Simulation summary

| compound | system | functional | Zn–Cl bond length [Å] | shortest zinc–water bond length [Å] | largest Zn–O_w bond distance [Å] |
|---|---|---|---|---|---|
| [ZnCl(H2O)5]⁺ dissolved in water | six-coordinate octahedral, total spin 0 | B3LYP-D4/C-PCM with no outer waters | 2.331 | 2.161 | 2.174 |